a-InGaZnO (In:Ga:Zn = 1:1:4), Zn atom (bonded to 5 O; 3.71 Å from the defect) at an O vacancy holding one H (charge -1; as H on metal; the missing O was bonded to 2 Ga and 1 Zn; nearest metals Ga at 1.8 Å, Zn at 1.9 Å, Ga at 2.7 Å, Ga at 3.1 Å and Ga at 3.4 Å) by LAK on r²SCAN geometries (remark: such values missed their lab check; a learned potential made the glass; it may ionize in a larger cell; metals trap two of the electrons, and in HSE06 such forms are almost never as stable as charge +1; the sign means little, as η is near 1) => quadrupole coupling C_Q of ⁶⁷Zn -28.6 MHz
amorphous In-Zn oxide (In:Zn = 1:2), Zn atom (neighbours O at 1.88, 1.98 and 2.01 Å; H at 1.68 Å; nearest metal Zn at 2.88 Å; 1.68 Å from the defect) at an O vacancy holding two H (charge 0; as two H on metals; the missing O was bonded to 4 In; nearest metals In at 2.3 Å, In at 2.6 Å, In at 2.6 Å, In at 2.8 Å and Zn at 3.0 Å) by r2SCAN meta-GGA (remark: such values missed their lab check; a learned potential made the glass) => quadrupole coupling C_Q of ⁶⁷Zn 14.4 MHz, field-gradient asymmetry η 0.68